Formula & Space group & System & Theory & Remark & Result \\
\hline
orthorhombic NiSi & Pnma & -1.2% biaxial strain parallel to (001) & PBEsol & - & mean density of states in a window of roughly ±0.2 eV centred on E$_F$ 0.275 states/eV per atom; total energy per atom referenced to zero strain 3.453 meV atom⁻¹; average of the two in-plane principal stresses (tension taken as positive) -3.733 GPa \\
Pd$_4$Ni$_2$Ge$_3$ & Amm2 & - & PBEsol & - & mean density of states in a window of roughly ±0.2 eV centred on E$_F$ 0.332 states/eV per atom \\
MnRuPtPd & Pmmm & - & LDA & not the ground state & mean density of states in a window of roughly ±0.2 eV centred on E$_F$ 1.029 states/eV per atom; average Fermi velocity 3.520 10⁵ m/s; spin polarization ratio near the Fermi energy 37.87 %; largest on-site spin moment 2.784 μB \\
TaPtSe$_4$ & P2/m & - & optB88-vdW & - & mean density of states in a window of roughly ±0.2 eV centred on E$_F$ 0.556 states/eV per atom \\
TiMo2 & Fmmm & -1% uniaxial strain along [010] & PBE & - & mean density of states in a window of roughly ±0.2 eV centred on E$_F$ 1.070 states/eV per atom; average Fermi velocity 4.476 10⁵ m/s; total energy per atom referenced to zero strain 1.076 meV atom⁻¹; applied uniaxial stress (σ > 0 for tension) -1.907 GPa \\
TaMoSe$_2$Te$_2$ & P3m1 & - & LDA & - & mean density of states in a window of roughly ±0.2 eV centred on E$_F$ 0.523 states/eV per atom \\
TaAlF$_5$ & Immm & - & LDA & - & mean density of states in a window of roughly ±0.2 eV centred on E$_F$ 0.833 states/eV per atom \\
S2 Se2 V1 W1 & P3m1 & - & PBE+rVV10L & - & mean density of states in a window of roughly ±0.2 eV centred on E$_F$ 0.250 states/eV per atom; spin polarization ratio near the Fermi energy -42.86 %; largest on-site spin moment 0.768 μB \\
Sr$_2$ZrRuO$_6$ & C2/m & ε_[100] = +1%, uniaxial & PBE & - & mean density of states in a window of roughly ±0.2 eV centred on E$_F$ 0.280 states/eV per atom; spin polarization ratio near the Fermi energy -99.36 %; largest on-site spin moment 1.095 μB; total energy per atom referenced to zero strain 0.725 meV atom⁻¹; applied uniaxial stress (σ > 0 for tension) 1.841 GPa \\
WMoNi$_6$ & P$\bar{6}$m2 & - & AM05 & - & mean density of states in a window of roughly ±0.2 eV centred on E$_F$ 0.906 states/eV per atom \\
CaMn$_2$SbBi & P3m1 & ε_[11$\bar{2}$0] = -1.6%, uniaxial & LDA & doubtful & mean density of states in a window of roughly ±0.2 eV centred on E$_F$ 0.526 states/eV per atom \\
rutile-type TaO$_2$ & - & - & LDA & - & mean density of states in a window of roughly ±0.2 eV centred on E$_F$ 0.378 states/eV per atom \\